[HSE] YSiTe3, Si_Te^{0} center in a sheet, supercell of 40 atoms: E_vac − E_CBM = 4.65 eV
[HSEsol] AuCoF6, 2D form: E_vac − E_CBM = 6.72 eV
[DFT-LDA] Mg2SSe [Pmmn, orthorhombic], (100) surface, 9.4 Å thick layer: E_vac − E_CBM = 4.33 eV
[r²SCAN] Sr2FeTaO6, thin (010)-oriented layer, ≈11-Å-thick layer (remark: not the ground state): E_vac − E_CBM = 4.19 eV
[GGA-PBEsol] SrTiF6 [R-3m, rhombohedral], (11-20) surface, 7.2 Å thick layer: E_vac − E_CBM = 4.63 eV
[HSE06+D3] In2TeSe [P6_3mc, hexagonal], 2D form, 1L nanosheet (remark: doubtful): E_vac − E_CBM = 4.24 eV
[TPSS] K2NaNbSe4 [I-42m, tetragonal], (100) surface, 15.9 Å thick layer (remark: doubtful: the cells may differ in a second way, such as a distortion that only some of them made, so their differences needn't come from the stated change): E_vac − E_CBM = 3.91 eV
[r²SCAN] Ba2PbF6 [Immm], (100) surface, 4.3 Å film: E_vac − E_CBM = 0.58 eV
[DFT-LDA] PbO2 [Pnma, orthorhombic], (001) surface, 14.1 Å thick layer (remark: doubtful: the cells may differ in a second way, such as a distortion that only some of them made, so their differences needn't come from the stated change): E_vac − E_CBM = 8.06 eV
[DFT-LDA] BiNbO4 [C2/c, monoclinic], (010) surface, 16.8 Å thick layer: E_vac − E_CBM = 5.21 eV
[HSEsol] Cd2HgZn2S5 [Cm, monoclinic], (010) surface, 7.9 Å thick layer: E_vac − E_CBM = 4.01 eV
[HSE] Sr2SnO4 [Cmce], (110) surface, 7.8 Å film: E_vac − E_CBM = 1.94 eV
[HSEsol] Be2CdSe3 [Fdd2, orthorhombic], (010) surface, 11.6 Å thick layer: E_vac − E_CBM = 3.01 eV
[HSE] MgPbS2 [R-3m, rhombohedral], (11-20) surface, 3.9 Å thick layer: E_vac − E_CBM = 2.38 eV
[HSEsol] Hf3TiS2Se6 [C2, monoclinic], 2D form, 2 layers thick: E_vac − E_CBM = 5.25 eV
[DFT-LDA] MgBi2O6 [P42/mnm], (001) surface, 14.7 Å film: E_vac − E_CBM = 6.72 eV
[GGA-PBEsol] Ag2HgGeSeTe3 [Cm, monoclinic], (010) surface, 13.3 Å thick layer: E_vac − E_CBM = 4.79 eV
[HSE] K2Se5 [C2/m, monoclinic], (010) surface, 12.4 Å thick layer: E_vac − E_CBM = 3.19 eV
[GGA-PBEsol] PbCd3Se2Te2 [Amm2, orthorhombic], (010) surface, 15.1 Å thick layer: E_vac − E_CBM = 3.81 eV
[TM] ZnAlSbTe [R3m, rhombohedral], (11-20) surface, 8.7 Å thick layer: E_vac − E_CBM = 3.79 eV
[r²SCAN+D3(BJ)] YMoN3 [Pmc2_1, orthorhombic], (010) surface, 11.8 Å thick layer: E_vac − E_CBM = 3.75 eV
[r²SCAN+D4] In3Ga3STe5 [Cm, monoclinic], 2D form, 1L nanosheet (remark: doubtful): E_vac − E_CBM = 3.88 eV
[GGA-PBEsol] In4S5Br, 2D form, large pair separation (remark: doubtful): E_vac − E_CBM = 4.46 eV
[GGA-PBEsol] ScInGa2N4 [C2/m, monoclinic], (010) surface, 6.3 Å thick layer: E_vac − E_CBM = 4.11 eV